Calculated properties

crystal & symmetry & system & experiment & method & remark & result \\
\hline
isolated system of one neutral neon atom and one neutral gallium atom & - & zero of energy at infinitely separated atoms, lowest electronic state obtained & - & scalar-relativistic ωB97M-V & not checked against measurements & interatomic potential at 0.15 Å 10391.9 eV; interatomic potential at 0.2 Å 5948.1 eV; interatomic potential at 0.25 Å 3800.2 eV; interatomic potential at 0.3 Å 2512.3 eV; interatomic potential at 0.35 Å 1693.6 eV; interatomic potential at 0.4 Å 1177.4 eV \\
reaction Co(EtCp)* → Co(cyclo[C(CHCH3)CHCHCHCH])* + H* on Si-terminated CoSi2(111) & - & - & - & optB88-vdW//rev-vdW-DF2 & the same calculation in rev-vdW-DF2 missed its lab check & barrier height from the adsorbed reactant to the transition state 1.10 eV \\
wurtzite GaN with Lu on 8.33% of the cation sites & - & (0001) film at 0% biaxial strain, one quasi-random Ga44Lu4N48 cell & - & r2SCAN+rVV10 & - & average Born effective charge of Ga perpendicular to the c axis 2.65 e; mean Z*$_∥$(Ga), parallel to c 2.78 e; average Born effective charge of Lu perpendicular to the c axis 2.81 e; mean Z*$_∥$(Lu), parallel to c 3.15 e; average Born effective charge of N perpendicular to the c axis -2.67 e; mean Z*$_∥$(N), parallel to c -2.81 e \\
Mo(110), with half a layer of O in threefold hollows (2×1) & - & C atom (bonded to H, O and C, and to 2 Mo of the surface) of intact adsorbed butanal, coverage 0.89 per nm² & - & r2SCAN on r2SCAN+rVV10 geometries & - & ground-state q$_{Bader}$(C) 0.18 e; q$_{Bader}$(C) with the core hole (hole charge included) -0.63 e; number of electrons gained by the adsorbate on core-hole formation from Bader analysis, which overestimates the charge transfer 0.74 \\
V_Ga close to the coherent Al$_{0.5}$Ga$_{0.5}$N/GaN(0001) heterointerface, Al$_{0.5}$Ga$_{0.5}$N strained to GaN & - & 6.0 Å deep in Al$_{0.5}$Ga$_{0.5}$N, from interface 2 (N-polar (000-1) GaN against Al$_{0.5}$Ga$_{0.5}$N), 4-fold N coordinated & - & HISS & one site in one model; the same calculation in HSE06 missed its lab check & effective U for charge state -1 0.54 eV \\
H-covered Si(001)-2×1, with its top layer of Ge & - & reaction H* + H* → H2(g) (recombinative desorption) with one atom from each of two neighbouring top atoms that aren't dimerised (GeH-H and GeH-H), 2.36 nm² cell & - & transition-state theory on RPBE//r2SCAN+rVV10 & r2SCAN+rVV10 missed its lab check on barriers; a lower path may exist & log10(k/s⁻¹) at 400 °C -0.1; log10(k/s⁻¹) at 600 °C 3.2; log10(k/s⁻¹) at 800 °C 5.3; log10(k/s⁻¹) at 1000 °C 6.7 \\
aqueous cleavage of the Si-P bond of SiH2(OH)-PH2 (a cluster model of phosphorus-doped silicon) by F⁻ & - & 3 additional explicit water molecules, 1 M etchant, associative mechanism & - & B3LYP-D4/C-PCM & this method missed its lab check & free energy difference at 25 °C between the two points that fix the ωB97M-V barrier (upper minus lower) 61.1 kJ/mol \\
aqueous cleavage of the Ge-H bond of GeH(GeH3)2-H (a cluster model of germanium) by OH⁻ with N(CH3)4⁺ & - & 3 more waters included explicitly, 1 mol dm⁻³ etchant with its components already associated, proceeds directly with no adduct & - & LC-ωPBE-D3(BJ)/SMD//B3LYP-D4 & this method missed its lab check; the change with temperature is unreliable; rough, as its top isn't a saddle; ωB97M-V's barriers for Ge and SiGe are far above those from measured etch rates & log10 of the per-bond transition state theory rate in s⁻¹ at 80 °C with 1 M preformed etchant complex -5.6 \\
gas-phase reaction cyclo[C(CH2CH3)(SiCl3)CHCHCHCH] → cyclo[C(SiCl3)CHCHCHCH] + C2H5 & - & - & - & rev-vdW-DF2//PBE0-D3(BJ) & - & reaction enthalpy at 298 K 285.0 kJ/mol \\
cation–anion codoped Pca2₁ ZrO$_2$ (La on 12.5% of cation sites, F on 6.25% of anion sites) & - & zero stress, one Zr$_{28}$La$_4$O$_{60}$F$_4$ special quasirandom structure (SQS) & - & HSE & not checked against measurements & lattice parameter a 5.352 angstrom; b-axis lattice constant 5.137 angstrom; c-axis lattice constant 5.189 angstrom \\
bare α-Al2O3(0001) & - & surface O atom (bonded to H and 3 Al; 0.1 Å below the adsorbate-free surface's top heavy atom) beside reacted HI (split into I (on Al) and H (on O)), coverage 0.73 per nm² & - & r2SCAN+rVV10 & other products may be lower & bonded O–H distance 0.97 angstrom; shortest O-Al bond distance 1.87 angstrom; largest bond length d(O–Al) 2.09 angstrom \\
hexagonal SiC (carborundum) & P6$_3$mc & tin occupying the silicon site at a single Shockley fault with (4,2) stacking on the (0001) plane, 6H polytype, Zhdanov symbol read towards the Si-terminated face, charge state q = 0 & - & PBEsol on r2SCAN geometries & not checked against measurements & ΔE$_{seg}$ (site adjacent to the fault plane, nearest position, negative = segregation favored) 0.043 eV; minimum segregation energy among sites near the fault, negative if attractive 0.000 eV \\
gaseous RuO3F & - & name: fluorotrioxoruthenium & - & ωB97X-D3(BJ) & - & Hirshfeld atomic charge of Ru 1.00 e; least positive Hirshfeld charge at a single O center -0.26 e; highest Hirshfeld charge on any O atom -0.25 e; Hirshfeld atomic charge of F -0.24 e; Ru Hirshfeld spin population 0.43; minimum Hirshfeld atomic spin population ρ$_s$(O) 0.01 \\
isolated system of one neutral silicon atom and one neutral silver atom & - & lowest-energy state found, μ > 0 for Ag(δ+) polarity & - & scalar-relativistic r2SCAN & - & μ at 1.8 Å separation 1.06 D; μ at 2 Å separation 1.32 D; μ at 2.2 Å separation 1.38 D \\
Si$_{30}$B$_8$O$_{72}$ model of borosilicate glass with four B for every 15 Si & - & reaction B-O + NH3 → B-NH2 + H-O of one molecule with one B-O bond, one typical scissile bond of 1.36 Å, first coordination shell of the attacked B: 3 O, of the leaving O: 1 B and 1 Si subtending 143° & - & PBE0-D3(BJ) on r2SCAN+rVV10 geometries & the same calculation in r2SCAN+rVV10 missed its lab check on reaction energies; the glass is a bond-switching model & reaction energy relative to the gas-phase molecule and the pristine glass (negative = exothermic) 0.25 eV \\
gaseous SnF(NH2)3 & - & name: triamidofluorotin & - & ωB97M-V//ωB97X-D3(BJ) & not checked against measurements & vertical ionization energy 10.17 eV; ionization energy (adiabatic) 8.99 eV; electron affinity E(optimized neutral) − E(optimized anion) 0.51 eV; vertical photodetachment energy of the anion 2.09 eV \\
hexagonal Hg$_3$Y & P6$_3$/mmc & structure optimized with r2SCAN & - & r²SCAN & - & a-axis ρ₀λ figure of merit in the constant-mean-free-path approximation 13.7 ×10⁻¹⁶ Ω m²; ρ₀λ product along c (constant mean free path approximation) 14.2 ×10⁻¹⁶ Ω m²; ρ$_{0λ}$ from the directionally averaged conductivity in the constant-mean-free-path approximation 13.8 ×10⁻¹⁶ Ω m² \\
bare RuAl(110) & - & surface Ru atom (bonded to 6 Al and 4 Ru, and to Cl of the adsorbate; level with the adsorbate-free surface's top heavy atom; one of 3 alike) beside reacted WCl5 (split into Cl3W (on Al and Ru) and 2 × Cl (on Al and Ru)), coverage 1.00 per nm² & - & r2SCAN ΔSCF on r2SCAN+rVV10 geometries & its lab check passed, but had no case like this; its calibration, in a metal, may not carry over; other products may be lower & binding energy E$_b$ of the ruthenium 3d5/2 level with respect to the Fermi energy after calibration to one experimental line 278.64 eV \\
interstitial F in amorphous InGaZnO4 (cooled at 3 K/ps) & - & at a site where it rests at charge -1 as a fluoride ion, with F bonded to Zn at 2.09 Å, Ga at 2.13 Å, In at 2.32 Å, Fermi level at the conduction band minimum, against ½F2 & - & r²SCAN & a learned potential made the glass; not checked against measurements; one site in one model & defect formation energy, q = -1 -3.03 eV \\
diamond (carbon) & - & - & thermal conductivity 2000 W/(m K) (diamond, 293 K) & r2SCAN + Boltzmann transport (3- and 4-phonon and isotope scattering) & only informally compared with measurements & phonon heat conductivity at a temperature of 200 K 5080 W/mK; phonon heat conductivity at a temperature of 300 K 2340 W/mK; phonon heat conductivity at a temperature of 400 K 1590 W/mK; phonon heat conductivity at a temperature of 600 K 983 W/mK \\
monoclinic HfZrO$_4$ (hafnium zirconate) & P2$_1$ & Au dopant on a Zr site, chemically ordered alloy & - & r2SCAN with HSE06 band edges & - & ZPL energy for hole capture by the -2 charge state 2.95 eV; relaxation energy for hole capture in charge state -2 1.01 eV; average vibrational quantum for hole capture by a center of charge -2 58 meV; lower limit on the Huang–Rhys factor for hole capture by a center of charge -2 17.3; classical barrier height E$_b$ for nonradiative h⁺ capture at q = -2 0.93 eV; emission FWHM at 300 K for hole capture in charge state -2 0.64 eV \\
gas-phase dissociative electron attachment e⁻ + ZrCl3(NHtBu) → ZrCl2(NHtBu)⁻ + Cl & - & - & - & PBE0-D3(BJ)//ωB97X-D3(BJ) & not checked against measurements & 0 K thermochemical threshold energy 4.29 eV \\
pristine (010) facet of Pnma NiSi (smallest lattice constant b) & - & As atom (in AsH; bonded to H, and to Si and 2 Ni of the surface) of reacted AsH3 (split into AsH (on Ni and Si) and 2 × H (on Si)), coverage 0.89 × 10¹⁴ cm⁻² & - & RPBE ΔSCF on r2SCAN+rVV10 geometries & its lab check passed, but had no case like this; the thin slab distorts; the surface is metastable, as it has a lower form; its calibration, in a metal, may not carry over; other products may be lower & binding energy E$_b$ of the arsenic 3d5/2 level with respect to the Fermi energy after calibration to one experimental line 41.00 eV \\
formation of MoH(SiH$_3$)I$_4$ from MoI$_4$ and SiH$_4$ by gas-phase oxidative addition & - & - & - & PBE0-D3(BJ)//ωB97X-D3(BJ) & the same calculation in ωB97M-V missed its lab check on transition metals' reaction enthalpies; a species has a lower, rearranged form & enthalpy of reaction at 298 K 130.7 kJ/mol \\